First-principles data

## Na2TaNbAs4 [C2/m]
DFT-PBE results
near-Fermi-level density of states (DOS, window half-width ≈ 0.2 eV): 0.354 states/eV per atom

## AuIn2Sb2 [P-3m1], under 2 GPa
revPBE+D3(BJ) results
near-Fermi-level density of states (DOS, window half-width ≈ 0.2 eV): 0.544 states/eV per atom